{"compound": "Cd5Zn2Se2Te5", "space_group": "R3m", "system": "+1.6% uniaxial strain along [0001]", "method": "r2SCAN", "theoretical band gap [eV]": 0.56}
{"compound": "AuCu₇", "space_group": "Fm3̄m, cubic", "method": "HSEsol", "theoretical band gap [eV]": 0.00}